With MS2, we obtain for CuGaCl4 (Cmmm) (at 4 GPa) (remark: doubtful) an effective mass of electrons of 0.35 m_0.